Calculated properties

r2SCAN+rVV10 gives initially clean InP(110) with 6.1 adsorbed HCl molecules per nm² (1.47 nm² cell) (remark: a rebuilt layer, which a real surface needn't reach; from a provisional projection) a ⟨ICOHP⟩ of H–P bonds, added H bound to 1 P of -6.57 eV and a mean ICOBI per H–P bond, added H with 1 P neighbors of 0.95.